First-principles data

Within the Boltzmann equation for a metal (r²SCAN, scaled by Ziman's formula, with PBEsol's spin-orbit correction), HfZrC2 in P4/mmm is found to have a phonon contribution to the resistivity at 77 K from Ziman's formula with the r2SCAN functional and any spin-orbit coupling (SOC) correction of 1.04 μΩ·cm.